DFT results

## the reaction C2H6* → 2 CH3* on Ru(10-15)
rev-vdW-DF2 results
C-C distance in the transition state (breaking bond): 2.03 Å
magnitude of the transition state's imaginary frequency (rigid slab): 614 cm-1
net Bader charge on the adsorbate in the transition state: -0.16 e
zero-point correction to the forward barrier: -0.16 eV

## CHCCH(a) → CHC(a) + CH(a) on the rhodium (211) surface
rev-vdW-DF2 results
remark: DFT didn't follow the whole path
C-C distance in the transition state (breaking bond): 1.87 Å
magnitude of the transition state's imaginary frequency (rigid slab): 163 cm-1
net Bader charge on the adsorbate in the transition state: -0.66 e
zero-point correction to the forward barrier: -0.06 eV

## CHCHCC(a) → C2H2(a) + C2(a) on the molybdenum (111) surface
rev-vdW-DF2 results
C-C distance in the transition state (breaking bond): 1.86 Å
magnitude of the transition state's imaginary frequency (rigid slab): 368 cm-1
net Bader charge on the adsorbate in the transition state: -2.27 e
zero-point correction to the forward barrier: -0.07 eV